Calculated properties

r²SCAN gives an O atom (bonded to 1 In, 2 Ga and 1 Zn; 3.75 Å from the defect) at interstitial H (charge -1; as a hydroxyl; nearest metals Ga at 2.3 Å, Ga at 2.4 Å, Zn at 2.4 Å, In at 2.6 Å and Zn at 2.7 Å) in amorphous InGaZnO4 (remark: such values missed their lab check; a learned potential made the glass; it may ionize in a larger cell; metals trap two of the electrons, and in HSE06 such forms are almost never as stable as charge +1; includes a lasting rearrangement of the glass) a nuclear quadrupole coupling constant C_Q of ¹⁷O of 3.94 MHz and an EFG tensor asymmetry of 0.86.